First-principles data

compound	space group	system	method	remark	result
atomic oxygen adsorbed as a layer on Al-terminated Al$_3$Ta(110)	-	supercell area of 1.4 nm²	optB88-vdW//rev-vdW-DF2	not checked against measurements; lies above a mixture of thinner and denser layers in rev-vdW-DF2	mean formation energy per adsorbate (4.3 per nm², against O2(g)) -4.23 eV; mean formation energy per adsorbate (8.6 per nm², against O2(g)) -4.14 eV; mean formation energy per adsorbate (10.8 per nm², against O2(g)) -4.16 eV
non-crystalline In–Ga–Zn oxide with [In]:[Ga]:[Zn] = 3:1:1	-	Zn atom (bonded to 4 O and 1 H; to 4 O without the defect; 1.88 Å from the defect) at an O vacancy holding one H (charge +1; as H on metal; the missing O was bonded to 2 In and 1 Zn; nearest metals In at 1.8 Å, Zn at 1.9 Å, In at 2.1 Å, In at 3.3 Å and Zn at 3.4 Å)	LAK on r2SCAN geometries	such values missed their lab check; a learned potential made the glass; includes a lasting rearrangement of the glass	quadrupole coupling C_Q of ⁶⁷Zn 27.9 MHz
thermal ALD of Mo on Mo(110) from MoHCp(CO)3, then O2, then NH3	-	doses: 10 Pa for 2 s then 100 Pa for 10 s then 100 Pa for 10 s, with 5 s purges	a mean-field microkinetic model on optB88-vdW//rev-vdW-DF2 (worse than guessing on published processes)	this model missed its lab check; the model has no sink for the precursor's carbon, so any that stays limits growth; saturation is unsure, as dense layers rebuild the surface; self-limited growth	net Mo growth per cycle (400 °C) 3.6 atoms/nm²
hexagonal La$_2$O$_3$	P-3m1, no. 164	C substitutional on O (C$_{\mathrm{O}}$), charge -1, spin 1/2, on the O site with 6 La at a mean 2.73 Å, about D3d symmetry, nucleus: O with 4 La at 2.35 to 2.43 Å, 5.07 Å from the atom with the most spin, mean of 6 alike	DD-PBE0 on HSE06 geometries	-	isotropic ¹⁷O hyperfine coupling a -3.00 MHz; axial ¹⁷O hyperfine coupling b (A∥ = a + 2b) -0.90 MHz; quadrupole coupling eQVzz/h of ¹⁷O -0.51 MHz; net spin on the atom (in its Voronoi cell) 0.005 electrons
vacuum-separated Hf$_{0.5}$Zr$_{0.5}$O$_2$ (100) slab containing 2 cation layers and constructed from the monoclinic structure (space group P21/c)	-	bare, with alternating planes of hafnium and zirconium	r2SCAN+rVV10	not checked against measurements	spacing between cation layers 1 and 2 (counted from the surface, mean of both faces) 2.104 Å
bare Ru(0001) surface	-	reaction [C6H15O3Si]* + Hf(OtBu)4 → OtBu* + [C6H15O3Si]Hf(OtBu)3* (Hf(OtBu)4 = tetrakis(tert-butoxo)hafnium) at a full inhibitor layer of trimethoxy(propyl)silane (bound by Si(nPr)(OMe)3 → SiC6H15O3* + ½ H2; 1.9 per nm²), lateral cell area 1.57 nm², under 10 Pa of gas	transition-state theory on r2SCAN+rVV10	not checked against measurements; a structure isn't fully relaxed; from a constrained structure, not a true saddle; the final products' energy is unknown; with estimated vibrations	log10 of the net rate per site in s⁻¹, ignoring competing reactions (150 °C) -30.4; log10 of the net rate per site in s⁻¹, ignoring competing reactions (250 °C) -25.6; log10 of the net rate per site in s⁻¹, ignoring competing reactions (350 °C) -22.3
amorphous InGaZnO4	-	O atom (bonded to 3 In and 1 Zn; 2.76 Å from the defect) at interstitial H (charge -1; as H on metal; nearest metals Zn at 1.7 Å, In at 1.9 Å, Zn at 2.7 Å, In at 2.9 Å and Ga at 3.3 Å)	r²SCAN	such values missed their lab check; a learned potential made the glass; usually not the lowest form at this charge; includes a lasting rearrangement of the glass	quadrupole coupling C_Q of ¹⁷O 2.58 MHz; field-gradient asymmetry η 0.40
reaction Rh(C2H4)2(Cp)* + O* → Rh(C2H4)2* + cyclo[CH(O)CHCHCHCH]* on Rh(211)	-	-	optB88-vdW//rev-vdW-DF2	this method puts whole depositions too far uphill; a pose with a barely broken bond is lower	reaction energy (each species adsorbed separately) -0.73 eV
gaseous TaBr	-	name: tantalum monobromide	r2SCAN-D4//ωB97X-D3(BJ)	not checked against measurements; includes a large, rough spin-orbit shift; a ground state's spin is unsure	vertical ionization energy 7.11 eV; adiabatic ionization energy 7.05 eV
amorphous Si$_3$N$_4$ surface with 4.3 NH$_2$ nm⁻² and 4.3 NH nm⁻²	-	MoO2Cl2 adsorbed on a full inhibitor layer of acetylacetone (enol) (bound by Hacac + NH2* → C5H7O2* + NH3; 3.4 per nm²), less one molecule per cell,, lateral cell area 1.16 nm², under 10 Pa of gas	transition-state theory on r2SCAN+rVV10	not checked against measurements; one patch of a glass that a learned potential made; the slab has a lower form; with estimated vibrations	log10 of the equilibrium fractional coverage by the intact molecule, ignoring reactions (400 °C) -6.7
removal of one fluorine atom from an isolated IrOF$_2$ molecule to leave IrOF	-	-	CCSD(T)//ωB97X-D3(BJ)	not checked against measurements; some of this molecule's thresholds have a large triples correction	bond dissociation energy at 0 K 2.98 eV
low-cristobalite SiO$_2$(101) carrying 4.9 single silanol (≡Si–OH) sites per nm²	-	etch step (*O)3SiF + PF3(g) → (*O)2SiF2 + *OPF2 (PF3 breaking the Si-O back bond), cell area 1.63 nm²	r2SCAN+rVV10	-	highest occupied level of the slab (before the step, relative to vacuum) -8.21 eV; lowest unoccupied level of the slab (before the step, relative to vacuum) -1.53 eV; change in the cell's outward dipole (at the transition state, from the surface before the step) -0.02 e Å
Co_3 on clean Ge(100)-p(2×2) with buckled dimers	-	putative ground state, reactive adsorption included	rev-vdW-DF2	the same calculation in r2SCAN+rVV10 missed its lab check; an atom lies within the surface; may include a change of the surface itself; it reacts with the surface, and a lower structure may well be missing	binding energy per atom against isolated adatoms (positive if bound) 0.45 eV
perovskite-type CdTiO$_3$	-	stress-free, space group Pna21, pseudocubic axes a ≤ b ≤ c	GGA-PBEsol	not checked against measurements	mean polar displacement of Ti along a 0.000 Å; mean polar displacement of Ti along b 0.000 Å; mean polar displacement of Ti along c 0.099 Å
the gas-phase dissociative electron attachment e⁻ + [CuCl]2 → CuCl⁻ + CuCl	-	-	CCSD(T)//ωB97X-D3(BJ)	not checked against measurements	thermochemical threshold energy at 0 K 1.01 eV
an isolated pair of neutral K and Ir atoms	-	lowest electronic state found, relative to the separate atoms	scalar-relativistic ωB97M-V	not checked against measurements	interaction energy (0.7 Å apart) 642.2 eV; interaction energy (0.8 Å apart) 379.8 eV; interaction energy (0.9 Å apart) 228.2 eV